NaSb5Te8 in P2/m, monoclinic was studied in r²SCAN+rVV10, where its net moment equals 0.00 μB/atom.